Computed values

With HSE06, we obtain for a Si₂Ge-back-bonded Ge dangling bond near the interface of SiO2 with strain-free Si0.25Ge0.75(001) (in the Si0.25Ge0.75, 0.9 Å away from interface 1) (remark: one site in one model; one charge is only metastable; this method failed its lab check on Si and SiC) an ε(+1/0) − E_VBM, Si0.25Ge0.75 of -0.44 eV, a depth of the (+1/0) level below the Si0.25Ge0.75 conduction band minimum of 1.27 eV, a +1/0 CTL referenced to the VBM of amorphous SiO2 of 3.92 eV and a depth of the (+1/0) defect level below the conduction band edge of amorphous SiO2 of 3.55 eV.